Simulation summary

| Formula | Symmetry | System | Functional | Remark | Result |
|---|---|---|---|---|---|
| BaMgF₄ | Cmc2₁, No. 36 | substitutional iron impurity at the magnesium site (FeMg) | r2SCAN with HSE06 band edges | further charges may be stable | number of unpaired electrons in the +3 charge state 3; number of unpaired electrons in the +2 charge state 4; number of unpaired electrons in the +1 charge state 5; number of unpaired electrons in the 0 charge state 4; number of unpaired electrons in the -1 charge state 3; number of unpaired electrons in the -3 charge state 3 |
| (010) Ag₂GeSeS₂ surface | Cmc2₁, No. 36 | top layer Ag₂Se, then Ge, from the bulk band edges | r2SCAN meta-GGA | - | ionization potential (IP) 5.7 eV |
| Sr9Cu2Zn4O14 | C2/m | neutral Sr vacancy, site 4i at 0.19 0 0.07, Sr-rich | r2SCAN meta-GGA | - | formation energy 6.5 eV |
| RbAuBr₄ | P2₁/c, No. 14 | substitutional strontium impurity at the rubidium site (SrRb), in equilibrium with the host's decomposition products | r2SCAN+rVV10 with HSE06 band edges | further charges may be stable | E_form at the VBM (q = +1) -0.84 eV |
| Sn₃S₂Cl₂ | C2/m, No. 12 | - | r2SCAN+rVV10 | - | E_exf 23.4 meV/Å²; exfoliation energy 118 meV/atom; E_exf (unrelaxed layer) 28.6 meV/Å² |
| (001) BaPdSb₂ surface | Cmcm, No. 63 | top layer BaPdSb₂, then BaPdSb₂ | r2SCAN+rVV10 | - | surface formation energy 0.7 J m⁻² |
| wurtzite-stannite Cu₂CdGeS₄ | - | substitutional nitrogen impurity at the sulfur site (NS), on the 2a site, fractional coordinates 0, 0.7, 0.35 | r2SCAN with HSE06 band edges | further charges may be stable | emission FWHM at 300 K for electron capture in charge state 0 0.22 eV |
| KB₂₁H₁₈ | C2, No. 5 | vacancy on the boron sublattice (VB), 4c site (0.24, 0.19, 0.37) | r2SCAN with HSE06 band edges | - | number of unpaired electrons in the +1 charge state 0.00; number of unpaired electrons in the 0 charge state 1; number of unpaired electrons in the -1 charge state 0.00 |
| BaAg2SiSe4 | I-42m | (001) surface, ending in half a plane of Ag over 2 Se | r2SCAN+rVV10 | - | surface formation energy 0.5 J m⁻² |
| hexagonal Y2O2S | P-3m1 | S on O's site | r2SCAN with HSE06 band edges | - | number of unpaired electrons in the +1 charge state 1; number of unpaired electrons in the 0 charge state 0.00; number of unpaired electrons in the -1 charge state 1 |
| Zn2Si2SbAs3 | C2 | (11-1) surface, ending in ZnAs over SiAs, from the bulk band edges | HSE06 hybrid DFT | - | ionization potential (IP) 5.2 eV |
| SiGe | - | phosphorus diffusing interstitially, ordered zinc-blende, +1 charge state | CCSD(T) embedded in RPA+ | The region's orbitals weren't clearly set apart from the rest in both structures, so the two regions may not be alike; The program warned of embedding_orbital_count_uncertain | migration barrier in all three dimensions 0.42 eV |
| Sr6Si2O | P21/c | (10-1) surface, ending in Sr over Sr and Sr | r2SCAN meta-GGA | - | calculated band gap at the surface 0.27 eV |
| alpha-GeTe | R3m | Ga on Ge's site, in the growth that favours it most | r2SCAN+rVV10 with HSE06 band edges | - | E_form (EF at midgap) 0.38 eV |
| tetragonal spinel LiZnNbO4 | P4322 | (001) surface, ending in half a plane of Zn over O, from the bulk band edges | HSE06 hybrid DFT | - | ionization potential (IP) 8.0 eV |
| Cd₂Sn₂AsP₃ | C2, No. 5 | vacancy on the cadmium sublattice (VCd) | r2SCAN+rVV10 with HSE06 band edges | further charges may be stable | ε(0/2−) − Ev 0.45 eV; Ec − ε(0/2−) 0.51 eV |